Formula; Space group; System; Functional; V/N [A^3/atom]
Ge3SiO8; C2/m; -1.6% strain applied along the [001] axis; PET-OMAD-S+D3(BJ) (machine-learned potential); 8.8
RuScGe; P-62m; -; DFT (LDA); 15.4